Simulation summary

With LAK + Boltzmann transport with a constant mean free path, we obtain for KIn₄ in I4/mmm (r²SCAN geometry) (remark: the same calculation in r2SCAN missed its lab check; the mean Hall coefficient's sign depends on the scattering that is assumed; so anisotropic that a polycrystal's value can lie far from the mean) a 295 K ordinary Hall coeff. (low field, B along a, − for electrons, + for holes) of 0.464 ×10⁻¹⁰ m³/C, an ordinary part of the weak-field Hall coefficient at 295 K for H//c (RH < 0 if electron-like) of 4.12 ×10⁻¹⁰ m³/C and an ordinary ⟨RH⟩ (295 K, B → 0, orientation average) of 1.68 ×10⁻¹⁰ m³/C.
With PBEsol + Boltzmann transport with a constant relaxation time, we obtain for C49 TiSi2 in Cmcm (r2SCAN structure, axes a < c < b) (remark: the same calculation in r2SCAN missed its lab check on Hall coefficients for a constant mean free path; a component's sign depends on the scattering that is assumed; so anisotropic that a polycrystal's value can lie far from the mean) a 295 K ordinary Hall coeff. (low field, B along a, − for electrons, + for holes) of -13.1 ×10⁻¹⁰ m³/C, a low-field Hall coefficient R0 for H ∥ b at T = 295 K of -1.31 ×10⁻¹⁰ m³/C, an ordinary part of the weak-field Hall coefficient at 295 K for H//c (RH < 0 if electron-like) of -4.19 ×10⁻¹⁰ m³/C and an ordinary ⟨RH⟩ (295 K, B → 0, orientation average) of -6.19 ×10⁻¹⁰ m³/C.
Calculations on Lu₈Te in P6̄2m (r²SCAN geometry) with r²SCAN + spin-orbit coupling + Boltzmann transport with a constant mean free path (remark: the same calculation in r2SCAN missed its lab check; a component's sign depends on the scattering that is assumed; so anisotropic that a polycrystal's value can lie far from the mean) yield a 295 K ordinary Hall coeff. (low field, B along a, − for electrons, + for holes) of -4.01 ×10⁻¹⁰ m³/C, an ordinary part of the weak-field Hall coefficient at 295 K for H//c (RH < 0 if electron-like) of -1.11 ×10⁻¹⁰ m³/C and an ordinary ⟨RH⟩ (295 K, B → 0, orientation average) of -3.04 ×10⁻¹⁰ m³/C.
With r²SCAN + Boltzmann transport with a constant relaxation time, we obtain for Hf4NiP in P4/mcc (r2SCAN structure) (remark: this method missed its lab check on Hall coefficients for a constant mean free path; a component's sign depends on the scattering that is assumed) a 295 K ordinary Hall coeff. (low field, B along a, − for electrons, + for holes) of 0.900 ×10⁻¹⁰ m³/C, an ordinary part of the weak-field Hall coefficient at 295 K for H//c (RH < 0 if electron-like) of -3.97 ×10⁻¹⁰ m³/C and an ordinary ⟨RH⟩ (295 K, B → 0, orientation average) of -0.725 ×10⁻¹⁰ m³/C.
With r²SCAN + Boltzmann transport with a constant mean free path, we obtain for Ca3Ni7B2 in R-3m (r2SCAN structure) (remark: this method missed its lab check; the bands' parts of the mean Hall coefficient nearly cancel, so unequal scattering could change even its sign; so anisotropic that a polycrystal's value can lie far from the mean) a 295 K ordinary Hall coeff. (low field, B along a, − for electrons, + for holes) of -12.3 ×10⁻¹⁰ m³/C, an ordinary part of the weak-field Hall coefficient at 295 K for H//c (RH < 0 if electron-like) of 0.394 ×10⁻¹⁰ m³/C and an ordinary ⟨RH⟩ (295 K, B → 0, orientation average) of -8.05 ×10⁻¹⁰ m³/C.
Calculations on Ir3Sn7 in Im-3m (r2SCAN structure) with PBEsol + Boltzmann transport with a constant mean free path (remark: the same calculation in r2SCAN missed its lab check) yield a 295 K ordinary Hall coeff. (low field, − for electrons, + for holes) of 70.7 ×10⁻¹⁰ m³/C.
Calculations on NbRhSi in Pnma (r2SCAN structure, axes b < a < c) with r²SCAN + spin-orbit coupling + Boltzmann transport with a constant mean free path (remark: the same calculation in r2SCAN missed its lab check; the mean Hall coefficient's sign depends on the scattering that is assumed) yield a 295 K ordinary Hall coeff. (low field, B along a, − for electrons, + for holes) of 7.19 ×10⁻¹⁰ m³/C, a low-field Hall coefficient R0 for H ∥ b at T = 295 K of 9.59 ×10⁻¹⁰ m³/C, an ordinary part of the weak-field Hall coefficient at 295 K for H//c (RH < 0 if electron-like) of -6.57 ×10⁻¹⁰ m³/C and an ordinary ⟨RH⟩ (295 K, B → 0, orientation average) of 3.40 ×10⁻¹⁰ m³/C.
With r²SCAN + Boltzmann transport with a constant mean free path, we obtain for Ti5Al2C3 in R-3m (r2SCAN structure) (remark: this method missed its lab check; the bands' parts of the mean Hall coefficient nearly cancel, so unequal scattering could change even its sign; so anisotropic that a polycrystal's value can lie far from the mean) a 295 K ordinary Hall coeff. (low field, B along a, − for electrons, + for holes) of -3.54 ×10⁻¹⁰ m³/C, an ordinary part of the weak-field Hall coefficient at 295 K for H//c (RH < 0 if electron-like) of 3.02 ×10⁻¹⁰ m³/C and an ordinary ⟨RH⟩ (295 K, B → 0, orientation average) of -1.35 ×10⁻¹⁰ m³/C.
With r²SCAN + Boltzmann transport with a constant mean free path, we obtain for Nb₂Se₃ in P2₁/m (r2SCAN-relaxed structure, b < a < c) (remark: this method missed its lab check; a component's sign depends on the scattering that is assumed; the bands' parts of the mean Hall coefficient nearly cancel, so unequal scattering could change even its sign; so anisotropic that a polycrystal's value can lie far from the mean) an ordinary ⟨RH⟩ (295 K, B → 0, orientation average) of 0.634 ×10⁻¹⁰ m³/C.
Calculations on Ni4Au2Si7 in C2/m (r2SCAN structure, axes b < c < a) with HSE06 + Boltzmann transport with a constant mean free path (remark: the same calculation in r2SCAN missed its lab check; so anisotropic that a polycrystal's value can lie far from the mean) yield an ordinary ⟨RH⟩ (295 K, B → 0, orientation average) of 8.35 ×10⁻¹⁰ m³/C.
Calculations on LuSi (lutetium monosilicide) in Cmcm (crystal structure from r2SCAN, cell edges c, a, b in order of increasing length) with HSE06 + Boltzmann transport with a constant relaxation time (remark: the same calculation in r2SCAN missed its lab check on Hall coefficients for a constant mean free path; so anisotropic that a polycrystal's value can lie far from the mean) yield a 295 K ordinary Hall coeff. (low field, B along a, − for electrons, + for holes) of 0.595 ×10⁻¹⁰ m³/C, a low-field Hall coefficient R0 for H ∥ b at T = 295 K of 3.74 ×10⁻¹⁰ m³/C, an ordinary part of the weak-field Hall coefficient at 295 K for H//c (RH < 0 if electron-like) of 6.13 ×10⁻¹⁰ m³/C and an ordinary ⟨RH⟩ (295 K, B → 0, orientation average) of 3.49 ×10⁻¹⁰ m³/C.
Calculations on Pt₅Bi₈I₃ in C2/m (relaxed using the r2SCAN functional, b the shortest axis and a the longest) with r²SCAN + spin-orbit coupling + Boltzmann transport with a constant relaxation time (remark: the same calculation in r2SCAN missed its lab check on Hall coefficients for a constant mean free path; without dispersion, so weakly bound layers or chains may lie too far apart; so anisotropic that a polycrystal's value can lie far from the mean) yield an ordinary ⟨RH⟩ (295 K, B → 0, orientation average) of -0.369 ×10⁻¹⁰ m³/C.
Calculations on Pt5HgP in P4/mmm (r2SCAN structure) with LAK + Boltzmann transport with a constant mean free path (remark: the same calculation in r2SCAN missed its lab check; a component's sign depends on the scattering that is assumed) yield a 295 K ordinary Hall coeff. (low field, B along a, − for electrons, + for holes) of 4.14 ×10⁻¹⁰ m³/C, an ordinary part of the weak-field Hall coefficient at 295 K for H//c (RH < 0 if electron-like) of 2.72 ×10⁻¹⁰ m³/C and an ordinary ⟨RH⟩ (295 K, B → 0, orientation average) of 3.67 ×10⁻¹⁰ m³/C.
Calculations on Cu3Al in Pmmn (r2SCAN structure, axes a < c < b) with LAK + Boltzmann transport with a constant mean free path (remark: the same calculation in r2SCAN missed its lab check) yield a 295 K ordinary Hall coeff. (low field, B along a, − for electrons, + for holes) of 0.737 ×10⁻¹⁰ m³/C, a low-field Hall coefficient R0 for H ∥ b at T = 295 K of 0.454 ×10⁻¹⁰ m³/C, an ordinary part of the weak-field Hall coefficient at 295 K for H//c (RH < 0 if electron-like) of 0.360 ×10⁻¹⁰ m³/C and an ordinary ⟨RH⟩ (295 K, B → 0, orientation average) of 0.517 ×10⁻¹⁰ m³/C.
Calculations on 6H-CaAlSi (r²SCAN geometry) with HSE06 + Boltzmann transport with a constant relaxation time (remark: the same calculation in r2SCAN missed its lab check on Hall coefficients for a constant mean free path; the mean Hall coefficient's sign depends on the scattering that is assumed; so anisotropic that a polycrystal's value can lie far from the mean) yield a 295 K ordinary Hall coeff. (low field, B along a, − for electrons, + for holes) of 2.11 ×10⁻¹⁰ m³/C, an ordinary part of the weak-field Hall coefficient at 295 K for H//c (RH < 0 if electron-like) of -0.399 ×10⁻¹⁰ m³/C and an ordinary ⟨RH⟩ (295 K, B → 0, orientation average) of 1.27 ×10⁻¹⁰ m³/C.
With LAK + Boltzmann transport with a constant relaxation time, we obtain for Sc3GaC in Pm-3m (r2SCAN structure) (remark: the same calculation in r2SCAN missed its lab check on Hall coefficients for a constant mean free path; its Fermi surface is small, so slight doping could change this greatly) a 295 K ordinary Hall coeff. (low field, − for electrons, + for holes) of -148 ×10⁻¹⁰ m³/C.